Calculations on Ti on Hf's site next to a vacancy of O in HfO2 (Pca21) (charge -2, spin 1, on the O site with 4 Hf at a mean 2.18 Å, about C1 symmetry, nucleus: Hf with 6 O at 2.06 to 2.32 Å, 3.32 Å from the atom with the most spin) with DD-PBE0 on HSE06 geometries (remark: the electron may be partly the host's own) yield an integrated spin magnetization in the atom's Voronoi volume of 0.029 electrons.

Calculations on the Fe_Ga–Si_Ga center in wurtzite gallium(III) nitride (charge 0, C1 symmetry, local vibrational mode: the 7th highest of 8, in a phonon gap) with r²SCAN (remark: its lab check passed, but had no case like this) yield a ²⁸Si→³⁰Si isotope shift of the harmonic frequency for the defect's Si atom of -5.8 cm^-1.

Calculations on the reaction SiH2I2* → SiHI2* + H* on Si-terminated Mo3Si(110) precovered with 17.0 O per nm² (1.35 nm² cell) with harmonic transition-state theory on RPBE//rev-vdW-DF2 (remark: the surface itself rearranges; the layer rearranges into a lower form than its reference; it may split as it lands; the layer has a lower arrangement that the search missed; the barrier may be too high, as the path starts above the reactants' lowest state; the saddle has no imaginary mode on a rigid slab; counts from the reactant's rearranged layer; the top may be too high, as its layer is in a higher form than the reactant's; the search may have missed a lower arrangement of the layer; may include a further rebuilding of the surface; the saddle is mainly another motion than the bond's breaking) yield a log10 of the forward rate coefficient in s⁻¹ at 200 °C of -5.5, a log10 of the forward rate coefficient in s⁻¹ at 300 °C of -2.5 and a log10 of the forward rate coefficient in s⁻¹ at 400 °C of -0.3.

Calculations on Re on C's site in Si2CN4 (Aea2) with r²SCAN yield a Q_Bader(Re), q = -3 of 1.76 e.

Calculations on the reaction Rh(hfac)(CO)2* → Rh(CO)2* + hfac* on Rh(111) precovered with 23.5 B per nm² (1.57 nm² cell, hfac: hexafluoroacetylacetonate) with rev-vdW-DF2 (remark: this method missed its lab check on clean surfaces' barriers; the surface itself rearranges; the layer has a lower arrangement that the search missed; the saddle has no imaginary mode on a rigid slab; the search may have missed a lower arrangement of the layer; DFT didn't follow the whole path; an earlier saddle may be higher) yield an activation energy from the adsorbed reactant of 0.36 eV.

With ωB97M-V//ωB97X-D3(BJ), we obtain for the gas-phase dissociation MoCl4(thf)2⁻ → MoCl3(thf)2 + Cl⁻ (thf: tetrahydrofuran) (remark: not checked against measurements) a 0 K dissociation energy of 2.21 eV.

With r2SCAN on HSE06 geometries, we obtain for the La_Al–La_Al center in corundum (aluminum oxide) (charge +1, spin 1/2, about C1 symmetry, nucleus: Al with 6 O at 1.80 to 2.01 Å, 1.96 Å from the atom with the most spin) (remark: the isotropic part lacks core polarization) a ²⁷Al Fermi contact coupling A_iso of -12.8 MHz and a ²⁷Al anisotropic hyperfine constant b (A∥ = a + 2b) of 0.52 MHz.

Calculations on one S atom on free-standing monolayer h-BN, single B vacancy with 3 rim atoms replaced by O with RPBE-D3(0) on r2SCAN+rVV10 geometries (remark: r2SCAN+rVV10 missed the one such barrier measured; bonds of the sheet break open; the atom probably desorbs more easily than it passes; partly strain, at r2SCAN+rVV10's lattice constant) yield a barrier to cross the sheet from the site where it first adsorbs of 2.25 eV.

Calculations on a Ga atom (bonded to 5 O; 2.51 Å from the defect) at interstitial H (charge +1; as a hydroxyl; nearest metals Ga at 2.5 Å, Ga at 2.7 Å, Ga at 2.7 Å, In at 2.7 Å and Ga at 3.3 Å) in amorphous indium-gallium oxide (1:2 In:Ga) with r²SCAN (remark: not checked against measurements; a learned potential made the glass; without the cell's charged background, about 0.2 eV higher per unit of positive charge; with the core hole its sign may differ) yield an initial-state gallium 1s core-electron binding energy minus its mean value in the film without defects of -0.12 eV and a Ga 1s binding energy shift without final-state effects, relative to the same atom in the absence of the defect of 0.14 eV.

With r²SCAN, we obtain for Co-for-Al substitution at the Σ5 (210)[001] symmetric tilt grain boundary in RuAl of CsCl type (substituting for Al 1.0 Å from the boundary plane, one solute atom per 1.19 nm²) (remark: not checked against measurements) a segregation energy from substitutional solution in the RuAl bulk (negative when the solute is bound) of -0.02 eV.

With r²SCAN, we obtain for the point defect Pd_In in zinc-blende indium(III) phosphide (in its lowest form at each charge) (remark: the spin is unsure) a lowest eigenvalue of the elastic dipole tensor in charge state -1, with the Fermi level at the VBM (positive for lattice expansion) of -8.0 eV, an intermediate principal value of the elastic dipole tensor (positive = expansive) for charge state -1, Fermi level at the VBM of -7.2 eV and a largest eigenvalue of the defect force-dipole tensor at charge -1, with the Fermi level at the valence band edge (positive when the defect expands the lattice) of -1.4 eV.

Calculations on the reaction O-AlMe2* + H2O2 → O-AlMe(OMe)* + H2O (oxidant's insertion; following O-H* + AlMe3 → O-AlMe2* + CH4; the grafted Al is bonded to one O and one OH of the surface) on hydroxylated α-cristobalite SiO2(101) (single silanols, 4.9 OH/nm²) (1.63 nm² cell) with r2SCAN+rVV10 yield a length of the new aluminum–oxygen bond in the reaction product of 1.74 Å and a length of the new carbon–oxygen bond in the reaction product of 1.42 Å.